First-principles data

C10H8MnN6O4S2 in P-1, no. 2 | r²SCAN+rVV10 and HSE06 | highest polar longitudinal frequency 3233 cm-1